Relaxed structures from a DFT study of Be on In's site at the In core of the perfect 60° dislocation in InP (F-43m)

They can include metastable forms and reference structures, such as a clean host or a free molecule. Learned potentials proposed many of the starting structures, and made any amorphous part.

The defect in the dipole's cell (BeIn287P288, net moment 0.5 μB), relaxed in r2SCAN:
576
Lattice="19.6787 -20.5315 -0.9592 23.5939 20.5315 0.4259 0 0 16.707" pbc="T T T"
P 23.957 -3.82 -0.069
In 19.057 -2.97 -0.075
In 26.372 -2.941 -0.068
P 16.712 -3.877 0.035
P 21.724 -7.244 0.12
P 29.095 -7.181 0.132
In 24.131 -6.385 0.085
P 31.583 -3.557 0.082
P 21.505 -17.535 0.214
In 23.964 -16.658 0.205
P 24.135 -14.09 0.224
In 26.582 -13.254 0.228
P 26.645 -10.666 0.189
In 21.783 -9.807 0.198
In 29.08 -9.795 0.213
In 16.909 -6.417 0.204
In 31.522 -6.21 0.186
P 11.42 -0.639 0.227
In 16.79 -16.683 0.275
P 16.948 -14.127 0.341
In 19.342 -13.24 0.265
P 19.384 -10.681 0.261
In 14.62 -9.851 0.397
P 14.553 -7.319 0.407
In 12.062 -3.091 0.445
In 34.207 -2.879 0.405
P 12.243 -10.713 0.539
In 9.825 -6.628 0.643
P 42.128 -0.465 0.588
In 37.445 0.437 0.614
P 34.979 -0.403 0.689
P 7.411 -7.344 0.77
P 9.804 -4.137 0.804
P 37.987 2.957 0.776
In 5.357 -2.938 0.936
P 30.97 3.292 0.872
In 33.369 4.073 0.916
In 35.845 7.301 0.891
P 33.435 6.579 1.005
P 6.035 -0.449 1.142
In 1.307 0.462 1.109
In 28.704 7.288 1.117
In 31.012 10.667 1.107
In 8.563 0.387 1.165
P 9.21 2.899 1.194
P 28.629 9.827 1.203
In 11.795 3.612 1.28
In 26.528 3.874 1.291
P 11.774 6.257 1.255
P 26.326 6.42 1.308
In 14.191 7.212 1.319
P 14.21 9.828 1.255
P 21.491 9.811 1.343
In 16.649 10.674 1.324
In 23.892 10.685 1.309
P 23.954 13.245 1.349
P 16.728 13.258 1.327
In 26.351 14.139 1.302
P 16.866 2.959 1.443
P 19.122 6.39 1.382
In 21.53 7.248 1.369
In 19.175 14.093 1.368
P 19.401 16.656 1.437
P 26.547 16.692 1.399
In 21.858 17.545 1.441
P 14.924 -0.549 1.472
P 24.163 2.975 1.455
In 19.278 3.825 1.472
In 17.271 0.409 1.628
P 22.176 -0.452 1.715
P 29.323 -0.394 1.675
In 24.544 0.443 1.697
In 31.383 0.99 1.853
P 20.289 -3.842 2.033
In 22.675 -2.978 1.992
P 27.693 -3.783 2.058
In 15.502 -3 2.104
In 30.132 -2.854 2.102
P 25.382 -7.234 2.185
In 20.494 -6.395 2.201
In 27.804 -6.362 2.201
In 20.341 -16.663 2.309
P 20.52 -14.103 2.348
In 22.937 -13.23 2.313
P 22.994 -10.663 2.288
P 30.279 -10.72 2.315
In 25.416 -9.81 2.269
P 18.114 -7.272 2.292
P 32.733 -7.157 2.298
P 17.921 -17.571 2.356
In 15.797 -13.237 2.438
In 18.189 -9.821 2.352
P 15.808 -10.697 2.474
In 13.363 -6.484 2.509
In 35.205 -6.382 2.452
P 13.222 -3.961 2.515
P 35.39 -3.804 2.504
In 11.046 -9.916 2.644
In 37.906 -2.99 2.569
P 11.017 -7.405 2.715
P 38.544 -0.48 2.7
In 40.997 0.43 2.682
In 33.961 0.705 2.789
In 6.286 -6.453 2.875
In 8.775 -3.18 2.919
In 36.903 3.923 2.863
P 6.376 -3.915 3.005
P 34.506 3.181 2.988
P 37.006 6.45 2.966
In 29.935 4.035 3.105
In 32.254 7.365 3.111
P 2.44 -0.431 3.194
In 4.908 0.462 3.226
P 29.867 6.546 3.248
P 32.218 9.882 3.185
P 9.522 -0.735 3.284
P 5.47 2.993 3.252
In 7.983 3.798 3.278
P 8.103 6.383 3.281
In 10.568 7.19 3.33
In 27.46 10.694 3.3
In 13.007 10.75 3.327
In 13.565 0.268 3.439
P 13.142 2.846 3.391
P 27.655 3.016 3.439
P 15.456 6.372 3.424
In 25.13 7.271 3.391
P 17.866 9.811 3.419
P 25.073 9.823 3.391
In 20.288 10.664 3.433
P 27.488 13.24 3.373
In 22.784 14.109 3.444
In 15.562 3.786 3.5
In 22.932 3.841 3.53
P 22.745 6.395 3.461
In 17.881 7.235 3.461
P 20.367 13.231 3.454
P 23.01 16.668 3.522
In 25.432 17.583 3.498
P 20.541 2.972 3.574
In 28.093 0.51 3.733
P 18.549 -0.452 3.758
P 25.771 -0.464 3.82
In 20.927 0.429 3.769
P 23.939 -3.842 4.107
In 19.058 -2.969 4.101
In 26.353 -2.979 4.11
P 16.713 -3.876 4.21
P 21.715 -7.253 4.296
P 29.093 -7.184 4.307
In 24.122 -6.403 4.262
P 31.577 -3.561 4.258
P 21.502 -17.537 4.393
In 16.775 -16.684 4.446
In 23.961 -16.659 4.383
P 24.134 -14.091 4.401
In 26.581 -13.256 4.404
In 19.337 -13.244 4.44
P 19.378 -10.685 4.437
P 26.643 -10.668 4.365
In 21.778 -9.815 4.374
In 29.079 -9.798 4.389
In 16.911 -6.417 4.38
In 31.52 -6.215 4.361
P 11.42 -0.634 4.406
P 16.942 -14.129 4.517
In 14.623 -9.85 4.575
P 14.555 -7.319 4.584
In 12.063 -3.086 4.624
In 34.198 -2.873 4.58
P 12.245 -10.712 4.717
In 9.827 -6.622 4.821
P 42.127 -0.465 4.764
P 34.941 -0.382 4.846
In 37.424 0.443 4.784
P 7.413 -7.337 4.948
P 37.964 2.963 4.943
P 9.805 -4.131 4.982
In 5.358 -2.939 5.111
In 33.434 4.066 5.122
In 35.852 7.301 5.071
P 31.072 3.197 5.238
P 33.438 6.573 5.19
P 6.035 -0.45 5.318
In 8.564 0.387 5.341
In 1.307 0.46 5.286
In 31.019 10.676 5.289
P 9.211 2.899 5.371
P 11.775 6.257 5.431
In 28.673 7.336 5.352
P 14.211 9.828 5.431
P 28.624 9.864 5.39
In 11.796 3.612 5.457
In 26.468 3.873 5.525
P 26.318 6.418 5.484
In 14.192 7.212 5.496
In 21.53 7.246 5.547
P 21.492 9.809 5.52
In 16.649 10.675 5.502
In 23.893 10.685 5.486
P 23.956 13.244 5.525
P 16.728 13.259 5.503
In 19.176 14.094 5.545
In 26.353 14.136 5.474
P 14.925 -0.549 5.648
P 16.869 2.959 5.618
P 24.12 2.96 5.645
In 19.283 3.825 5.645
P 19.123 6.389 5.559
P 19.402 16.658 5.613
P 26.549 16.689 5.574
In 21.859 17.544 5.618
In 17.272 0.409 5.805
P 22.167 -0.462 5.892
P 29.315 -0.423 5.87
In 24.535 0.427 5.874
P 20.284 -3.847 6.211
P 27.682 -3.803 6.237
In 22.669 -2.987 6.17
In 31.405 0.873 6.178
In 15.503 -3.001 6.28
In 30.123 -2.889 6.284
In 25.413 -9.818 6.447
P 25.376 -7.244 6.363
In 20.491 -6.4 6.378
In 27.8 -6.378 6.38
P 17.905 -17.569 6.531
In 20.33 -16.664 6.484
P 20.515 -14.105 6.524
In 22.933 -13.235 6.489
P 22.99 -10.668 6.465
P 30.279 -10.722 6.491
In 18.189 -9.824 6.53
P 18.111 -7.275 6.47
P 32.732 -7.158 6.475
In 15.798 -13.239 6.617
In 35.204 -6.379 6.626
P 15.807 -10.698 6.653
In 13.364 -6.483 6.686
P 13.223 -3.961 6.692
P 35.389 -3.799 6.676
In 37.906 -2.986 6.744
In 11.049 -9.914 6.822
P 11.018 -7.404 6.893
P 38.534 -0.474 6.867
In 40.99 0.431 6.854
In 34.019 0.688 7.009
In 6.288 -6.448 7.054
In 8.775 -3.176 7.097
In 36.923 3.919 7.056
P 37.006 6.447 7.147
P 6.376 -3.912 7.183
P 34.53 3.169 7.202
In 32.259 7.369 7.297
P 2.44 -0.436 7.37
In 4.908 0.46 7.403
P 5.471 2.99 7.428
In 29.923 4.044 7.375
P 29.869 6.553 7.44
P 32.22 9.884 7.364
P 9.524 -0.733 7.462
In 7.983 3.796 7.454
P 8.102 6.382 7.457
In 10.568 7.189 7.506
In 13.007 10.749 7.504
In 27.453 10.712 7.493
In 13.566 0.269 7.616
P 13.145 2.847 7.568
P 27.65 3.005 7.629
P 15.457 6.372 7.601
P 22.743 6.391 7.64
In 17.883 7.233 7.639
In 25.127 7.271 7.578
P 17.867 9.81 7.595
P 25.073 9.823 7.57
In 20.29 10.663 7.61
P 20.368 13.23 7.63
P 27.486 13.253 7.555
In 22.786 14.108 7.622
In 15.566 3.786 7.677
In 22.914 3.837 7.726
P 23.012 16.666 7.699
In 25.435 17.577 7.675
P 20.528 2.966 7.757
P 18.547 -0.455 7.936
In 20.925 0.424 7.948
In 28.076 0.493 7.923
P 25.757 -0.475 7.999
P 23.934 -3.848 8.285
In 19.056 -2.972 8.279
In 26.348 -2.99 8.29
In 24.119 -6.408 8.44
P 16.711 -3.879 8.388
P 31.577 -3.569 8.437
P 26.643 -10.671 8.542
P 21.712 -7.257 8.474
P 29.092 -7.19 8.486
In 31.52 -6.222 8.54
P 21.502 -17.538 8.564
In 16.774 -16.685 8.634
In 23.961 -16.661 8.556
P 24.133 -14.093 8.577
In 26.58 -13.258 8.581
In 19.336 -13.245 8.618
P 19.377 -10.687 8.615
In 21.776 -9.818 8.552
In 29.079 -9.802 8.567
In 16.91 -6.419 8.558
P 11.422 -0.633 8.585
P 16.941 -14.13 8.696
In 14.622 -9.852 8.753
P 14.554 -7.321 8.761
In 12.064 -3.086 8.801
In 34.203 -2.884 8.762
P 12.244 -10.714 8.895
P 42.122 -0.464 8.936
In 9.827 -6.622 8.999
In 37.45 0.44 8.974
P 7.413 -7.336 9.126
P 34.98 -0.403 9.056
P 37.962 2.963 9.145
P 9.806 -4.131 9.159
In 5.358 -2.94 9.291
In 33.43 4.063 9.326
In 35.85 7.3 9.252
P 33.436 6.571 9.373
P 6.036 -0.451 9.496
In 8.564 0.386 9.519
In 1.304 0.46 9.459
P 9.211 2.898 9.548
P 31.065 3.209 9.492
In 31.019 10.676 9.471
In 11.796 3.611 9.633
P 11.774 6.257 9.608
In 28.672 7.336 9.553
P 14.21 9.828 9.608
P 28.623 9.864 9.572
In 26.476 3.869 9.727
P 19.124 6.388 9.737
P 26.318 6.414 9.664
In 14.191 7.212 9.672
In 21.532 7.245 9.729
P 21.493 9.808 9.698
In 16.648 10.675 9.676
In 23.894 10.684 9.667
P 23.956 13.243 9.703
P 16.727 13.26 9.677
In 19.175 14.095 9.72
In 26.354 14.132 9.663
P 14.925 -0.549 9.826
P 16.87 2.959 9.799
P 24.125 2.959 9.828
In 19.285 3.824 9.833
P 19.401 16.659 9.787
P 26.549 16.686 9.755
In 21.859 17.545 9.793
P 29.308 -0.431 10.05
In 17.271 0.408 9.983
P 22.168 -0.462 10.071
In 24.537 0.426 10.06
In 22.669 -2.988 10.349
In 31.409 0.852 10.329
P 20.283 -3.848 10.389
P 27.68 -3.806 10.415
P 25.375 -7.245 10.54
In 15.503 -3.001 10.458
In 30.122 -2.893 10.462
P 22.99 -10.668 10.642
In 25.413 -9.819 10.624
P 18.11 -7.276 10.648
In 20.49 -6.401 10.556
In 27.799 -6.381 10.557
P 17.921 -17.573 10.705
In 20.341 -16.664 10.659
P 20.518 -14.105 10.7
In 22.935 -13.234 10.666
P 30.278 -10.722 10.669
In 18.186 -9.826 10.708
P 32.731 -7.16 10.655
In 15.794 -13.242 10.795
P 15.805 -10.701 10.831
In 35.204 -6.386 10.804
In 13.364 -6.485 10.863
P 13.223 -3.962 10.868
P 35.392 -3.808 10.856
In 37.907 -2.991 10.921
In 11.046 -9.917 11.001
In 40.999 0.429 11.036
P 11.017 -7.406 11.07
P 38.546 -0.482 11.056
In 6.286 -6.455 11.234
In 34.014 0.688 11.193
In 8.774 -3.181 11.275
In 36.891 3.916 11.253
P 37.001 6.444 11.329
P 6.375 -3.917 11.361
P 34.491 3.174 11.424
P 2.438 -0.432 11.545
In 32.251 7.365 11.483
P 32.218 9.882 11.543
P 9.522 -0.737 11.64
In 4.907 0.462 11.578
P 5.47 2.992 11.604
In 7.982 3.797 11.631
P 8.102 6.382 11.635
P 29.865 6.546 11.63
P 13.141 2.845 11.745
In 29.948 4.029 11.672
In 10.568 7.189 11.684
P 25.074 9.821 11.749
In 13.006 10.748 11.681
In 27.464 10.686 11.691
P 27.489 13.234 11.739
In 13.565 0.267 11.794
P 27.655 3.007 11.824
P 15.455 6.371 11.777
P 22.748 6.391 11.82
In 17.881 7.234 11.815
In 25.134 7.269 11.765
P 17.865 9.811 11.771
In 20.288 10.664 11.785
P 20.366 13.231 11.805
In 22.784 14.109 11.798
P 20.547 2.972 11.941
In 15.561 3.785 11.853
In 22.942 3.837 11.922
P 23.01 16.668 11.874
In 25.432 17.582 11.851
P 18.549 -0.453 12.113
In 20.927 0.428 12.126
In 28.091 0.501 12.118
P 25.768 -0.47 12.18
P 23.938 -3.845 12.462
In 19.058 -2.97 12.457
In 26.352 -2.983 12.469
In 24.122 -6.404 12.617
P 16.712 -3.877 12.566
P 31.578 -3.565 12.614
P 21.505 -17.536 12.743
In 23.964 -16.659 12.735
P 26.643 -10.668 12.72
In 21.778 -9.816 12.729
In 29.079 -9.799 12.745
P 21.715 -7.254 12.651
P 29.092 -7.186 12.665
In 16.91 -6.418 12.736
In 31.519 -6.217 12.719
In 16.789 -16.685 12.802
P 24.134 -14.091 12.754
In 26.581 -13.256 12.759
In 19.339 -13.244 12.794
P 19.379 -10.686 12.792
P 11.42 -0.638 12.76
P 16.946 -14.129 12.872
In 14.621 -9.851 12.932
P 14.554 -7.32 12.939
In 34.201 -2.884 12.936
In 12.062 -3.091 12.977
P 12.243 -10.712 13.074
P 42.13 -0.466 13.117
In 9.825 -6.628 13.177
P 34.97 -0.408 13.237
In 37.442 0.434 13.154
P 7.411 -7.346 13.304
P 9.804 -4.137 13.337
P 37.986 2.954 13.307
In 35.846 7.302 13.432
In 5.356 -2.939 13.466
In 33.352 4.079 13.547
In 1.309 0.462 13.638
P 33.435 6.586 13.56
P 6.034 -0.449 13.672
In 8.562 0.387 13.696
P 9.209 2.898 13.725
In 31.012 10.665 13.653
In 11.794 3.611 13.81
P 11.774 6.257 13.785
P 26.325 6.413 13.842
In 14.191 7.212 13.849
In 28.711 7.271 13.796
P 14.21 9.827 13.785
P 28.632 9.815 13.765
In 23.892 10.685 13.843
In 26.351 14.138 13.833
P 30.941 3.417 13.92
P 19.122 6.389 13.912
In 21.531 7.246 13.903
P 21.49 9.81 13.873
In 16.648 10.673 13.854
P 23.954 13.245 13.879
P 16.728 13.257 13.856
In 19.175 14.093 13.897
P 26.547 16.692 13.929
P 14.923 -0.553 14.003
P 16.865 2.957 13.973
P 24.174 2.975 14.021
In 19.278 3.824 14.003
In 26.548 3.87 13.968
P 19.402 16.656 13.965
In 21.859 17.544 13.971
P 22.174 -0.454 14.247
P 29.345 -0.384 14.241
In 17.27 0.407 14.16
In 24.541 0.44 14.236
In 22.675 -2.979 14.526
P 20.289 -3.843 14.566
P 27.695 -3.783 14.591
In 15.499 -3.006 14.635
In 30.135 -2.851 14.637
In 31.354 1.04 14.591
P 25.382 -7.234 14.718
In 20.494 -6.395 14.733
In 27.804 -6.362 14.735
In 20.342 -16.662 14.837
In 22.937 -13.23 14.843
P 22.994 -10.663 14.819
P 30.279 -10.721 14.846
In 25.416 -9.81 14.801
P 18.115 -7.272 14.824
P 32.732 -7.158 14.831
P 17.922 -17.57 14.883
P 20.521 -14.102 14.878
In 18.191 -9.821 14.884
In 15.801 -13.237 14.971
P 15.81 -10.696 15.007
In 13.352 -6.497 15.039
In 35.205 -6.385 14.982
P 13.219 -3.971 15.045
P 35.392 -3.808 15.032
In 37.907 -2.992 15.098
In 11.02 -9.945 15.177
P 11.007 -7.429 15.246
P 38.553 -0.484 15.23
In 41.002 0.431 15.211
In 6.286 -6.451 15.408
In 33.977 0.683 15.359
In 36.93 3.921 15.407
P 6.375 -3.914 15.536
In 8.774 -3.18 15.451
P 37.012 6.448 15.501
P 34.552 3.157 15.555
P 2.44 -0.432 15.724
In 32.16 7.298 15.655
P 32.195 9.829 15.719
P 9.521 -0.736 15.815
In 4.908 0.462 15.756
P 5.471 2.993 15.782
In 7.983 3.798 15.808
Be 29.904 4.073 15.8
P 29.86 6.259 15.81
P 8.102 6.383 15.811
In 27.459 10.705 15.846
P 13.141 2.846 15.922
In 10.568 7.19 15.861
In 25.132 7.269 15.931
P 17.865 9.81 15.948
P 25.074 9.824 15.923
In 13.006 10.75 15.858
P 27.485 13.248 15.909
In 13.565 0.268 15.971
P 27.932 3.158 15.989
In 15.561 3.786 16.03
P 15.455 6.372 15.954
P 22.745 6.393 15.993
In 17.881 7.234 15.991
In 20.287 10.664 15.962
P 20.366 13.231 15.984
In 22.784 14.109 15.975
In 25.431 17.582 16.028
P 20.532 2.97 16.11
In 22.921 3.838 16.077
P 23.01 16.668 16.052
P 18.549 -0.453 16.289
In 20.927 0.428 16.301
In 28.1 0.617 16.267
P 25.799 -0.419 16.351
